First-principles data

* X2-scandium oxyorthosilicate [C2/c], start: r²SCAN: GW (G0W0@r²SCAN) calculated band gap 7.50 eV
* chalcopyrite BeSnAs2 [I-42d]: r2SCAN volume 22.3 Å³ per atom
* Sr₈Y₃Cu₈ScNb₄O₃₂ [P1]: r²SCAN+U density 5.78 g/cm³, energy above competing phases 36 meV/atom
* SrAl₂SiO₃N₂ [P2₁2₁2₁]: HSE06 formation energy -2.41 eV per atom